First-principles data

Pt2Mo-type VNi2 (Immm) by TASK (remark: not checked against measurements) -> product ρλ of resistivity and mean free path (constant mean free path, along a) 4.25 ×10⁻¹⁶ Ω m², product ρλ of resistivity and mean free path (constant mean free path, along b) 6.34 ×10⁻¹⁶ Ω m², product ρλ of resistivity and mean free path (constant mean free path, along c) 19.5 ×10⁻¹⁶ Ω m², product ρλ of resistivity and mean free path (constant mean free path, averaged over directions) 6.75 ×10⁻¹⁶ Ω m²
half-Heusler ZnNiSb by DFT-r2SCAN (remark: not checked against measurements) -> product ρλ of resistivity and mean free path (constant mean free path) 9.85 ×10⁻¹⁶ Ω m²
L21 AlZrPd2, at the r2SCAN equilibrium geometry by LAK (remark: the lattice has imaginary phonons at 295 K in one or more functionals) -> product ρλ of resistivity and mean free path (constant mean free path) 11.6 ×10⁻¹⁶ Ω m²
sudburyite (PdSb) (P63/mmc), r2SCAN structure by r2SCAN + spin-orbit coupling -> product ρλ of resistivity and mean free path (constant mean free path, along a) 10.5 ×10⁻¹⁶ Ω m², product ρλ of resistivity and mean free path (constant mean free path, along c) 10.6 ×10⁻¹⁶ Ω m², product ρλ of resistivity and mean free path (constant mean free path, from the conductivity's mean over directions) 10.6 ×10⁻¹⁶ Ω m²
covellite CuS (P6_3/mmc, hexagonal), at the r2SCAN equilibrium geometry by DFT-HSE06 -> product ρλ of resistivity and mean free path (constant mean free path, along a) 15.6 ×10⁻¹⁶ Ω m², product ρλ of resistivity and mean free path (constant mean free path, along c) 119 ×10⁻¹⁶ Ω m², product ρλ of resistivity and mean free path (constant mean free path, from the conductivity's mean over directions) 22.0 ×10⁻¹⁶ Ω m²
Ir3Nb (Pm-3m, cubic), at the r2SCAN equilibrium geometry by r2SCAN + spin-orbit coupling -> product ρλ of resistivity and mean free path (constant mean free path) 13.3 ×10⁻¹⁶ Ω m²
PdLi2 (P6/mmm, hexagonal), at the r2SCAN equilibrium geometry by LAK (remark: the lattice has imaginary phonons at 295 K in one or more functionals) -> product ρλ of resistivity and mean free path (constant mean free path, along a) 19.3 ×10⁻¹⁶ Ω m², product ρλ of resistivity and mean free path (constant mean free path, along c) 7.35 ×10⁻¹⁶ Ω m², product ρλ of resistivity and mean free path (constant mean free path, from the conductivity's mean over directions) 12.5 ×10⁻¹⁶ Ω m²
Au3Y (Pmmn, orthorhombic), r²SCAN geometry, a < c < b setting by r2SCAN + spin-orbit coupling -> product ρλ of resistivity and mean free path (constant mean free path, along a) 16.4 ×10⁻¹⁶ Ω m², product ρλ of resistivity and mean free path (constant mean free path, along b) 14.8 ×10⁻¹⁶ Ω m², product ρλ of resistivity and mean free path (constant mean free path, along c) 21.2 ×10⁻¹⁶ Ω m², product ρλ of resistivity and mean free path (constant mean free path, from the conductivity's mean over directions) 17.1 ×10⁻¹⁶ Ω m²
Ga4Pt13Y6 (Im-3m, cubic), at the r2SCAN equilibrium geometry by DFT-PBEsol -> product ρλ of resistivity and mean free path (constant mean free path) 30.8 ×10⁻¹⁶ Ω m²
α-Ta2C, at the r2SCAN equilibrium geometry by r2SCAN + spin-orbit coupling -> product ρλ of resistivity and mean free path (constant mean free path, along a) 34.3 ×10⁻¹⁶ Ω m², product ρλ of resistivity and mean free path (constant mean free path, along c) 25.1 ×10⁻¹⁶ Ω m², product ρλ of resistivity and mean free path (constant mean free path, from the conductivity's mean over directions) 30.6 ×10⁻¹⁶ Ω m²
bcc Ta, at the r2SCAN equilibrium geometry by DFT-r2SCAN -> product ρλ of resistivity and mean free path (constant mean free path) 4.33 ×10⁻¹⁶ Ω m²
C40 NbSi2 by TASK (remark: not checked against measurements) -> product ρλ of resistivity and mean free path (constant mean free path, along a) 20.2 ×10⁻¹⁶ Ω m², product ρλ of resistivity and mean free path (constant mean free path, along c) 20.4 ×10⁻¹⁶ Ω m², product ρλ of resistivity and mean free path (constant mean free path, averaged over directions) 20.2 ×10⁻¹⁶ Ω m²
orthorhombic RuB2, r²SCAN geometry, a < c < b setting by r2SCAN + spin-orbit coupling -> product ρλ of resistivity and mean free path (constant mean free path, along a) 26.9 ×10⁻¹⁶ Ω m², product ρλ of resistivity and mean free path (constant mean free path, along b) 13.8 ×10⁻¹⁶ Ω m², product ρλ of resistivity and mean free path (constant mean free path, along c) 24.1 ×10⁻¹⁶ Ω m², product ρλ of resistivity and mean free path (constant mean free path, from the conductivity's mean over directions) 19.8 ×10⁻¹⁶ Ω m²
MgCu2-type ScAl2, at the r2SCAN equilibrium geometry by DFT-r2SCAN -> product ρλ of resistivity and mean free path (constant mean free path) 13.8 ×10⁻¹⁶ Ω m²
L1₁-ordered CuPt, at the r2SCAN equilibrium geometry by LAK -> product ρλ of resistivity and mean free path (constant mean free path, along a) 6.71 ×10⁻¹⁶ Ω m², product ρλ of resistivity and mean free path (constant mean free path, along c) 15.6 ×10⁻¹⁶ Ω m², product ρλ of resistivity and mean free path (constant mean free path, from the conductivity's mean over directions) 8.29 ×10⁻¹⁶ Ω m²
Sc4NCl6 (Pbam, orthorhombic), crystal structure from r2SCAN, cell edges c, a, b in order of increasing length by DFT-PBEsol -> product ρλ of resistivity and mean free path (constant mean free path, along a) 425 ×10⁻¹⁶ Ω m², product ρλ of resistivity and mean free path (constant mean free path, along b) 434 ×10⁻¹⁶ Ω m², product ρλ of resistivity and mean free path (constant mean free path, along c) 18.7 ×10⁻¹⁶ Ω m², product ρλ of resistivity and mean free path (constant mean free path, from the conductivity's mean over directions) 51.6 ×10⁻¹⁶ Ω m²
La4C2Cl5 (Immm, orthorhombic), r2SCAN-relaxed structure, a < b < c by DFT-HSE06 (remark: without dispersion, so weakly bound layers or chains may lie too far apart) -> product ρλ of resistivity and mean free path (constant mean free path, along a) 24.4 ×10⁻¹⁶ Ω m², product ρλ of resistivity and mean free path (constant mean free path, along b) 267 ×10⁻¹⁶ Ω m², product ρλ of resistivity and mean free path (constant mean free path, along c) 3680 ×10⁻¹⁶ Ω m², product ρλ of resistivity and mean free path (constant mean free path, from the conductivity's mean over directions) 66.7 ×10⁻¹⁶ Ω m²
hcp Ru, at the r2SCAN equilibrium geometry by DFT-HSE06 -> product ρλ of resistivity and mean free path (constant mean free path, along a) 5.23 ×10⁻¹⁶ Ω m², product ρλ of resistivity and mean free path (constant mean free path, along c) 3.81 ×10⁻¹⁶ Ω m², product ρλ of resistivity and mean free path (constant mean free path, from the conductivity's mean over directions) 4.65 ×10⁻¹⁶ Ω m²
TlAu5K3 (Imma, orthorhombic), r²SCAN geometry, a < c < b setting by DFT-r2SCAN -> product ρλ of resistivity and mean free path (constant mean free path, along a) 29.3 ×10⁻¹⁶ Ω m², product ρλ of resistivity and mean free path (constant mean free path, along b) 50.3 ×10⁻¹⁶ Ω m², product ρλ of resistivity and mean free path (constant mean free path, along c) 44.5 ×10⁻¹⁶ Ω m², product ρλ of resistivity and mean free path (constant mean free path, from the conductivity's mean over directions) 39.2 ×10⁻¹⁶ Ω m²
Ni4YP2 (P4_2/mnm, tetragonal), at the r2SCAN equilibrium geometry by DFT-PBEsol -> product ρλ of resistivity and mean free path (constant mean free path, along a) 19.7 ×10⁻¹⁶ Ω m², product ρλ of resistivity and mean free path (constant mean free path, along c) 12.5 ×10⁻¹⁶ Ω m², product ρλ of resistivity and mean free path (constant mean free path, from the conductivity's mean over directions) 16.5 ×10⁻¹⁶ Ω m²
antiperovskite AlY3C, at the r2SCAN equilibrium geometry by DFT-PBEsol (remark: its Fermi surface is small, so slight doping could change this greatly) -> product ρλ of resistivity and mean free path (constant mean free path) 211 ×10⁻¹⁶ Ω m²
Bi3Ni (Pnma, orthorhombic), r2SCAN-relaxed structure, b < a < c by LAK (remark: without dispersion, so weakly bound layers or chains may lie too far apart) -> product ρλ of resistivity and mean free path (constant mean free path, along a) 41.6 ×10⁻¹⁶ Ω m², product ρλ of resistivity and mean free path (constant mean free path, along b) 13.6 ×10⁻¹⁶ Ω m², product ρλ of resistivity and mean free path (constant mean free path, along c) 34.1 ×10⁻¹⁶ Ω m², product ρλ of resistivity and mean free path (constant mean free path, from the conductivity's mean over directions) 23.7 ×10⁻¹⁶ Ω m²
Fe2P-type Pd2Ge, at the r2SCAN equilibrium geometry by LAK -> product ρλ of resistivity and mean free path (constant mean free path, along a) 19.5 ×10⁻¹⁶ Ω m², product ρλ of resistivity and mean free path (constant mean free path, along c) 13.6 ×10⁻¹⁶ Ω m², product ρλ of resistivity and mean free path (constant mean free path, from the conductivity's mean over directions) 17.0 ×10⁻¹⁶ Ω m²
Hg2AsF6 (C2/m, monoclinic), r²SCAN geometry, a < c < b setting by DFT-PBEsol (remark: without dispersion, so weakly bound layers or chains may lie too far apart) -> product ρλ of resistivity and mean free path (constant mean free path, from the conductivity's mean over directions) 55.3 ×10⁻¹⁶ Ω m²
orthorhombic NiMo2B2, r2SCAN-relaxed structure, a < b < c by DFT-HSE06 -> product ρλ of resistivity and mean free path (constant mean free path, along a) 17.4 ×10⁻¹⁶ Ω m², product ρλ of resistivity and mean free path (constant mean free path, along b) 18.2 ×10⁻¹⁶ Ω m², product ρλ of resistivity and mean free path (constant mean free path, along c) 19.2 ×10⁻¹⁶ Ω m², product ρλ of resistivity and mean free path (constant mean free path, from the conductivity's mean over directions) 18.2 ×10⁻¹⁶ Ω m²
PtBiSe (P2_13, cubic), at the r2SCAN equilibrium geometry by r2SCAN + spin-orbit coupling -> product ρλ of resistivity and mean free path (constant mean free path) 21.8 ×10⁻¹⁶ Ω m²
Co2CaSi2 (I4/mmm, tetragonal), at the r2SCAN equilibrium geometry by LAK -> product ρλ of resistivity and mean free path (constant mean free path, along a) 19.0 ×10⁻¹⁶ Ω m², product ρλ of resistivity and mean free path (constant mean free path, along c) 12.7 ×10⁻¹⁶ Ω m², product ρλ of resistivity and mean free path (constant mean free path, from the conductivity's mean over directions) 16.3 ×10⁻¹⁶ Ω m²
AgPt5P (P4/mmm, tetragonal), at the r2SCAN equilibrium geometry by DFT-r2SCAN (remark: the lattice has imaginary phonons at 295 K in one or more functionals) -> product ρλ of resistivity and mean free path (constant mean free path, along a) 9.05 ×10⁻¹⁶ Ω m², product ρλ of resistivity and mean free path (constant mean free path, along c) 8.92 ×10⁻¹⁶ Ω m², product ρλ of resistivity and mean free path (constant mean free path, from the conductivity's mean over directions) 9.01 ×10⁻¹⁶ Ω m²
Cu5Ca (P6/mmm, hexagonal), at the r2SCAN equilibrium geometry by DFT-HSE06 -> product ρλ of resistivity and mean free path (constant mean free path, along a) 12.4 ×10⁻¹⁶ Ω m², product ρλ of resistivity and mean free path (constant mean free path, along c) 6.63 ×10⁻¹⁶ Ω m², product ρλ of resistivity and mean free path (constant mean free path, from the conductivity's mean over directions) 9.62 ×10⁻¹⁶ Ω m²
eta-Sn4Au (Ccce, orthorhombic), crystal structure from r2SCAN, cell edges c, a, b in order of increasing length by DFT-HSE06 -> product ρλ of resistivity and mean free path (constant mean free path, along a) 12.8 ×10⁻¹⁶ Ω m², product ρλ of resistivity and mean free path (constant mean free path, along b) 14.9 ×10⁻¹⁶ Ω m², product ρλ of resistivity and mean free path (constant mean free path, along c) 15.3 ×10⁻¹⁶ Ω m², product ρλ of resistivity and mean free path (constant mean free path, from the conductivity's mean over directions) 14.2 ×10⁻¹⁶ Ω m²
SnNi3 (Pmmn, orthorhombic), r²SCAN geometry, a < c < b setting by LAK -> product ρλ of resistivity and mean free path (constant mean free path, along a) 8.89 ×10⁻¹⁶ Ω m², product ρλ of resistivity and mean free path (constant mean free path, along b) 12.8 ×10⁻¹⁶ Ω m², product ρλ of resistivity and mean free path (constant mean free path, along c) 9.75 ×10⁻¹⁶ Ω m², product ρλ of resistivity and mean free path (constant mean free path, from the conductivity's mean over directions) 10.2 ×10⁻¹⁶ Ω m²
Ga12NiLu4 (Im-3m, cubic), at the r2SCAN equilibrium geometry by r2SCAN + spin-orbit coupling -> product ρλ of resistivity and mean free path (constant mean free path) 34.1 ×10⁻¹⁶ Ω m²